Calculated properties

With PBEsol ΔSCF on r2SCAN+rVV10 geometries, we obtain for a Mo atom (bonded to 2 O and 2 Cl, and to 2 O of the surface) of intact adsorbed MoO2Cl2 on clean m-HfO2(-111) (0.76 nm⁻² coverage) (remark: its lab check passed, but had no case like this; its calibration, in a metal, may not carry over; less sure, as electrons probably drifted into a level that the hole pulls down; functionals disagree widely; less sure for a transition metal in a compound) a core-level Mo 3d5/2 binding energy (from the vacuum level of the adsorbate-free surface, calibrated to one measured line) of 237.09 eV.